Computed values

At the HISS level, H_i point defect near the interface of a-ZrO2 on a-Al2O3 (z = 5.8 Å into a-ZrO2 (z = 0 at interface 2), nearest bonded atoms 1 O at q = +1 and 2 Zr at q = -1) (remark: one site in one model; the H stays a proton, with its electrons on the stack's own atoms; its depth differs with its charge; the same calculation in HSE06 missed its lab check) shows an effective electron correlation energy, U_eff, of the defect in charge state 0 of -2.35 eV. According to r2SCAN meta-GGA, interstitial Au diffusion in rutile GeO2 (path: the lowest for long-range travel along one line, charge +3) (remark: a rival form or path lies close; not checked against measurements) has an energy barrier to migration with the cell volume changed hydrostatically by -1.5% of 1.003 eV, an energy barrier to migration with the cell volume changed hydrostatically by +1.5% of 0.874 eV, a migration energy at -2% biaxial strain in the (001) plane of 1.558 eV, a migration energy at +2% biaxial strain in the (001) plane of 0.167 eV, a diffusion barrier for the most favourable orientation under uniaxial [100] loading, strain -1% of 1.097 eV and a diffusion barrier for the most favourable orientation under uniaxial [100] loading, strain +1% of 0.897 eV. At the r²SCAN molecular dynamics level, the recoil ejection of Si from the surface of silicon (111) capped with OH, one group per top silicon atom (Si kicked along the outward surface normal, bonded by 4 Si-Si bonds, 2.92 Å beneath the topmost atom, 1.15 nm² supercell, T = 0 K) (remark: this method missed its lab check on differences between elements' cohesive energies; it passes close to another atom; from the kinematics of one elastic head-on hit from behind, so not a sputtering threshold) shows a minimum incident He ion energy to reach the recoil threshold of 30.4 eV, a minimum incident Ne ion energy to reach the recoil threshold of 13.6 eV, a minimum incident Ar ion energy to reach the recoil threshold of 13.7 eV, a minimum incident Kr ion energy to reach the recoil threshold of 17.6 eV, a minimum incident Xe ion energy to reach the recoil threshold of 22.8 eV and a min. e-beam energy for threshold recoil of 148 keV. According to LAK on r²SCAN geometries, an O atom (bonded to 4 Zn; 3.31 Å from the defect) at an O vacancy (charge 0; the missing O was bonded to 4 Zn; nearest metals Zn at 1.5 Å, Zn at 1.5 Å, Zn at 1.9 Å, Zn at 2.4 Å and Zn at 3.4 Å) in amorphous Ga-Zn-O with Ga:Zn = 1:5 (remark: such values missed their lab check; a learned potential made the glass) has a ¹⁷O quadrupole coupling C_Q (eQV_zz/h) of 2.19 MHz. At the HISS level, Ga_i point defect near the interface of a-Al2O3 on a-InGaZn4O7 (located 0.2 Å inside the amorphous Al2O3 layer from interface 1, coordinated by 4 O at charge +3 and by 3 O + 2 Zn at charge +1) (remark: one site in one model; includes a wider rearrangement of the stack; the defect moves or rebonds away from this site; not converged with the cell's size; its depth differs with its charge; the same calculation in HSE06 missed its lab check) shows an effective electron correlation energy, U_eff, of the defect in charge state +2 of -1.35 eV. At the r²SCAN+rVV10 level, a Si dangling-bond defect (nearest neighbors: two O, one Si) near the Si0.75Ge0.25(110)/SiO2 interface with the Si0.75Ge0.25 epitaxially strained to Si (1.4 Å into the amorphous SiO2 from interface 1, total charge 0, reaction: Si-H + HCl → Si-Cl + H2) (remark: one path at one site in one model; not checked against measurements) shows an initial-state energy E_IS referenced to the isolated neutral passivated dangling bond and HCl(g) of 0.03 eV, a ΔE_TS relative to a lone neutral passivated DB and HCl gas of 1.30 eV and a reaction energy referenced to isolated reactants, with the products fully separated of -0.65 eV. At the r²SCAN on HSE06 geometries level, Se on As's site next to interstitial H in zinc-blende GaAs [F-43m] (charge +1, spin 1/2, about C3v symmetry, nucleus: As with 4 Ga at 2.42 to 2.46 Å, 3.63 Å from the atom with the most spin, mean of 3 alike) (remark: this charge is never the stable one; the isotropic part lacks core polarization; in a test radical the isotropic part was over 25% off the all-electron value) shows an isotropic hyperfine coupling to arsenic-75 of 18.9 MHz and a ⁷⁵As anisotropic hyperfine constant b (A∥ = a + 2b) of 1.60 MHz. At the DD-RSH-CAM level, Ca on Ge's site in alpha-GeSe [Pnma] shows a sole stable charge state of 0.00 e.